Cl atom loss from gaseous BCl₃ to form BCl₂ by r2SCAN-D4//ωB97X-D3(BJ) (remark: not checked against measurements) -> bond dissociation energy at 0 K 4.94 eV
gas-phase dissociation MoCpCl(CO)3 → MoCl(CO)3 + Cp by B2GP-PLYP-D3(BJ)//ωB97X-D3(BJ) (remark: not checked against measurements) -> bond dissociation energy at 0 K 3.66 eV
gas-phase dissociation Sb(OMe)2 → Sb(OMe) + OCH3 by CCSD(T)//ωB97X-D3(BJ) (remark: not checked against measurements) -> bond dissociation energy at 0 K 2.90 eV
the gas-phase dissociation AlH(SiH3) → AlH + SiH3 by r2SCAN-D4//ωB97X-D3(BJ) (remark: not checked against measurements) -> bond dissociation energy at 0 K 1.73 eV
gas-phase dissociation GaMe2(CH2SiMe3) → GaMe(CH2SiMe3) + CH3 by PBE0-D3(BJ)//ωB97X-D3(BJ) (remark: not checked against measurements) -> bond dissociation energy at 0 K 3.14 eV
F atom loss from gaseous CH₂FBr to form CH₂Br by r2SCAN-D4//ωB97X-D3(BJ) (remark: not checked against measurements) -> bond dissociation energy at 0 K 4.53 eV
gas-phase dissociation Pt(acac) → Pt + acac, acac: acetylacetonato by PBE0-D3(BJ)//ωB97X-D3(BJ) (remark: not checked against measurements; a ground state's spin is unsure) -> bond dissociation energy at 0 K 2.85 eV
the gas-phase dissociation Y(EtCp)3 → Y(EtCp)2 + EtCp by B2GP-PLYP-D3(BJ)//ωB97X-D3(BJ) (remark: not checked against measurements) -> bond dissociation energy at 0 K 4.26 eV
gas-phase dissociation VO(OiPr)3 → VO(OiPr)2 + OiPr by B2GP-PLYP-D3(BJ)//ωB97X-D3(BJ) (remark: not checked against measurements) -> bond dissociation energy at 0 K 4.26 eV
dissociation of gaseous Ru(CO)(N₂) into Ru(CO) and N₂ by CCSD(T)//ωB97X-D3(BJ) (remark: not checked against measurements) -> bond dissociation energy at 0 K 0.80 eV
the gas-phase dissociation Si(SiH3)Cl → SiCl + SiH3 by PBE0-D3(BJ)//ωB97X-D3(BJ) (remark: not checked against measurements) -> bond dissociation energy at 0 K 2.37 eV
gas-phase dissociation SbMe2(NCO) → SbMe2 + NCO by r2SCAN-D4//ωB97X-D3(BJ) (remark: not checked against measurements) -> bond dissociation energy at 0 K 3.40 eV